| Crystal | Symmetry | Case | Theory | Remark | ¹⁴N principal hyperfine coupling constant (smallest in magnitude) [MHz] | Nitrogen-14 hyperfine interaction tensor eigenvalue with the middle absolute value [MHz] | ¹⁴N hyperfine A-tensor eigenvalue with the largest absolute value [MHz] | Core-polarization contribution to the ¹⁴N isotropic hyperfine coupling constant [MHz] |
|---|---|---|---|---|---|---|---|---|
| β-Si3N4 | P63/m | N on Si's site, charge +2, spin 1/2, about Cs symmetry, nucleus: N with 3 Si at 1.72 to 1.76 Å, 2.77 Å from the atom with the most spin, mean of 2 alike | HSE06 hybrid DFT | - | 2.86 | 2.87 | 14.1 | -3.54 |
| AlN | - | N on the Al site, charge +3, spin 1/2, about Cs symmetry, nucleus: N with 3 Al at 1.88 to 1.91 Å, with the most spin | HSE06 hybrid DFT | - | -13.8 | -13.9 | 99.6 | -37.4 |
| GaN | - | Ga on the N site, charge 0, spin 1, about C3v symmetry, nucleus: N with 4 Ga at 1.93 to 1.97 Å, 3.25 Å from the atom with the most spin, mean of 6 alike | HSE06 hybrid DFT | - | 8.56 | 8.59 | 14.0 | -1.62 |
| alpha-quartz SiO₂ | - | N–Ge complex (N_O–Ge_Si), charge +1, spin 1, about C1 symmetry, nucleus: N with 1 Si at 1.81 Å and 1 Ge at 1.90 Å, part of the defect and with the most spin | HSE06 hybrid DFT | - | -15.3 | 50.4 | 51.8 | -44.1 |
| sinoite (Si₂N₂O) | - | Ti dopant on a Si site, charge -1, spin 1/2, about C1 symmetry, nucleus: N with 2 Si at 1.67 Å and 1 Ti at 1.97 Å, 1.97 Å from the atom with the most spin | HSE06 hybrid DFT | - | -3.48 | -5.44 | -6.88 | 0.16 |
| beta-Ga₂O₃ | - | vacancy–N complex (V_O–N_O), charge +2, spin 1/2, on the O site with 4 Ga at a mean 2.01 Å and the O site with 3 Ga at a mean 1.87 Å, about C1 symmetry, nucleus: N with 3 Ga at 1.89 to 1.93 Å, part of the defect and with the most spin | HSE06 hybrid DFT | - | -3.76 | -4.13 | 120 | -42.0 |
| alpha-Al2O3 | R-3c | C on O's site next to N on O's site, charge +1, spin 1, about C1 symmetry, nucleus: N with 1 C at 1.37 Å and 3 Al at 1.90 to 2.05 Å, part of the defect, 1.37 Å from the atom with the most spin | HSE06 hybrid DFT | the ground state is unsure | 1.95 | -6.75 | 14.2 | -9.33 |
| h-BN | P63/mmc | vacancy of N next to interstitial H, at the measured lattice, charge -1, spin 1/2, about Cs symmetry, nucleus: N with 3 B at 1.44 to 1.45 Å, 3.28 Å from the atom with the most spin, mean of 2 alike | HSE06 hybrid DFT | - | 1.82 | 1.85 | 3.05 | -0.27 |
| monoclinic ZrO₂ | P2₁/c | N interstitial, charge 0, spin 1/2, about C1 symmetry, nucleus: N with 1 O at 1.38 Å and 3 Zr at 2.20 to 2.74 Å, part of the defect and with the most spin | HSE06 hybrid DFT | this charge is never the stable one | -11.5 | -14.8 | 98.2 | -37.4 |
| Si | - | N–Sb complex (Nᵢ–Sb_Si), charge +1, spin 1/2, about Cs symmetry, nucleus: N with 3 Si at 1.73 to 1.77 Å, part of the defect, 1.73 Å from the atom with the most spin | HSE06 hybrid DFT | sensitive to the k-mesh; rough, as it's sensitive to the k-mesh | 3.05 | 3.24 | 6.30 | -0.66 |